| compound | case | functional | remark | result |
|---|---|---|---|---|
| free-standing (112) slab of tetragonal (P42/nmc) ZrO2 with 8 cation layers | planes indexed in a 3.6 × 3.6 × 5.2 Å lattice, strained by +3% along both in-plane axes, bare surfaces | r2SCAN+rVV10 | this method missed its lab check; it may have no barrier to the lower form; only metastable | bulk-referenced out-of-plane strain between cation planes 1 and 2 (labeled from the surface, two-face average) -21.9 %; bulk-referenced out-of-plane strain between cation planes 2 and 3 (labeled from the surface, two-face average) 11.1 %; bulk-referenced out-of-plane strain between cation planes 3 and 4 (labeled from the surface, two-face average) -5.4 %; bulk-referenced out-of-plane strain between cation planes 4 and 5 (labeled from the surface, two-face average) 1.5 % |
| unsupported 6-cation-layer HfO2 (001) slab cleaved from the centrosymmetric orthorhombic Pbcn phase | 1 adsorbed H2O per face per 28 Å² surface unit cell, indices based on a 4.9 × 5.7 × 5.2 Å unit cell | r2SCAN+rVV10 | not checked against measurements | bulk-referenced out-of-plane strain between cation planes 1 and 2 (labeled from the surface, two-face average) 0.6 %; bulk-referenced out-of-plane strain between cation planes 2 and 3 (labeled from the surface, two-face average) 0.1 %; bulk-referenced out-of-plane strain between cation planes 3 and 4 (labeled from the surface, two-face average) -0.1 % |